DFT results

According to RPBE//r²SCAN+rVV10, the etch step *Ru + *Br → RuBr(g) (the Ru is an adatom, and takes Br from the terrace) on (0001) surface of ruthenium carrying 1.0 Br per nm² on the terrace (periodic surface cell, 1.01 nm² in area) (remark: not checked against measurements) has a reaction energy to the adsorbed product in its lowest form found of -0.16 eV.